Computed values

transition-state theory on rev-vdW-DF2//r²SCAN+rVV10 predicts that the reaction O-H* + MoCl5 → O-MoCl4* + HCl at a full inhibitor layer of butanethiol (bound by BuSH + OH* → C4H9S* + H2O; 3.0 per nm²) on hydroxylated (-111) surface of monoclinic ZrO2, with 4.5 bridging OH groups per nm² (in-plane cell area 1.33 nm², pressure of the gas 10 Pa) (remark: not checked against measurements; from a constrained structure, not a true saddle; with estimated vibrations) has a log10 of the rate constant of the reaction from the adsorbed state in s⁻¹ (400 °C) of 0.3.
transition-state theory on ωB97M-V//r²SCAN+rVV10 predicts that the reaction [C2F3O2]* + HfCp(NMe2)3 → NMe2* + [C2F3O2]Hf(C5H5)(NMe2)2 (HfCp(NMe2)3 = (cyclopentadienyl)tris(dimethylamido)hafnium) at a full inhibitor layer of CF3COOH (bound by CF3COOH + NH2* → C2O2F3* + NH3; 3.4 per nm²), less one molecule per cell, on amorphous Si3N4 with 4.3 NH2 and 4.3 NH per nm² (1.16 nm² cell, gas at 10 Pa) (remark: not checked against measurements; a higher saddle may lie on the way; an unconfirmed saddle; its edge-sharing tetrahedra may be unusually reactive; one patch of a glass that a learned potential made; the slab has a lower form; with estimated vibrations) has a log10 of the rate constant of the reaction from the adsorbed state in s⁻¹ (250 °C) of -22.8.